Calculated properties

According to LDA, CoAsTe (space group Pmn21) (on the lattice of IrAsTe) has an electronic density of states near the Fermi level (within about 0.2 eV) of 0.295 states/eV per atom.
According to PBEsol, LiSnBi (space group R-3m) has a volume per atom of 27 Å³ per atom.